DFT results

According to TPSS, BaMg$_{2}$AgGe in No. 107 has a density of states within about 0.4 eV of the Fermi level of 0.453 states/eV per atom.
At the DFT (LDA) level, an In$_{\mathrm{Al}}$ center (next to 3 As and 1 Sb) in Ga$_{2}$Al$_{3}$As$_{2}$Sb$_{3}$ in No. 160 (site fraction 1/12) shows a theoretical gap between filled and empty levels of 0.000 eV.
At the PET-OMAD-S (machine-learned potential) level, In$_{3}$Bi$_{3}$SeS$_{7}$ in No. 8 shows a transverse speed of sound in a polycrystal of 1.266 km/s and an elastic Debye temperature of 143.0 K.
According to DFT-r2SCAN, Pb4SSeTe2 in Cm (remark: doubtful) has a hole mass (harmonic mean over directions) of 0.132 m_e.
At the DFT (LDA) level, the (10$\bar{1}$1) surface of PbMn$_{2}$Cl$_{6}$ in No. 162 (t$_{film}$ = 12.4 Å) shows a largest spin moment on one atom of 4.772 μB.
At the DFT-HSE06 level, the (010) surface of Y$_{2}$RhSn in No. 11 (t$_{film}$ = 7.7 Å) shows a theoretical band gap of 0.00 eV.
At the r2SCAN+D3(BJ) level, Ta$_{4}$Se$_{5}$S$_{3}$ in No. 8 shows a formation energy of -1.04 eV per atom.
According to vdW-DF3-opt2, a neutral O$_{\mathrm{i}}$ center in La$_{4}$SbP$_{2}$Se in No. 10 (32-site supercell) has a density of states within about 0.4 eV of the Fermi level of 0.220 states/eV per atom.
At the PBE0 level, a neutral O vacancy (3-fold site) in Sr2Sc2O5 in C2/m (36-atom cell) shows a theoretical widest gap near the Fermi level of 2.968 eV and a theoretical gap between filled and empty levels of 2.791 eV.
According to r2SCAN+SOC, a neutral B$_{\mathrm{i}}$ center in RuIr$_{3}$ in No. 221 (Ru-rich environment, 32 atoms per supercell) (remark: doubtful: it includes the strain energy of another functional's geometry) has a formation energy of 0.89 eV.
According to BLYP, the (010) surface of AuAsTe$_{4}$ in No. 12 (t$_{film}$ = 4.2 Å) (remark: doubtful) has a density of states within about 0.2 eV of the Fermi level of 0.584 states/eV per atom.
According to DFT-HSE06, a neutral Pd$_{\mathrm{Zr}}$ center in ZrPtPd$_{2}$ in No. 123 (32-site supercell) (remark: doubtful: the average over energy may be far from the value at the Fermi level itself, and can even change the other way) has a density of states within about 0.4 eV of the Fermi level of 0.254 states/eV per atom.